## SnScSbTe4 in R3m, -2% uniaxial strain parallel to [0001]
rVV10 results
calculated bandgap: 0.35 eV

## TaMoW2 in Fm-3m
PET-OMAD-S (machine-learned potential) results
polycrystalline longitudinal sound velocity: 4.807 km s⁻¹
isotropic aggregate V_S: 2.383 km s⁻¹
Debye temperature from elastic constants: 316.0 K

## Zn2Ni3Y in P6/mmm, using the YNi3Cu2 cell parameters
PBEsol results
total magnetic moment per atom: 0.00 μ_B/atom

## Al4CuRh in P3m1
PET-OMAD-S (machine-learned potential) results
K_0: 101 GPa